compound, symmetry, functional, lattice constant a [Å], lattice constant c [Å], density [g/cm³], mean distance to the nearest neighbour [Å], experimental value
SiC, P63/mmc, PBE+D3(BJ), 3.086, 7.690, 2.100, 1.782, "SiC (α (6H), P63mc): density = 3.2 g/cm³"